formula  space group  method  calculated band gap [eV]
Ca2HfPt4Ge3  #115  DFT (r2SCAN)  0.0